Calculated properties

At the r2SCAN level, orthorhombic HfGeSn2O8 (Immm, no. 71) shows an energy of mixing from HfSnO4 and GeSnO4 in the Cmmm structure of 28.57 meV/atom.